MFM capacitor at 0 V (ferroelectric: Pca21 Hf₀.₅Zr₀.₅O₂ (001), both electrodes: Cu (001)), 8 cation planes thick, ordered alloy, fcc Cu strained to fit the film, abrupt single-domain model, polarization counted from cubic fluorite, at the interface that the polarization points away from by r²SCAN+rVV10 (remark: not checked against measurements) => areal density of Hf(film)–Cu(electrode) contacts 7.6 per nm², shortest Hf(film)–Cu(electrode) distance 3.05 Å, average Hf(film)–Cu(electrode) contact distance 3.06 Å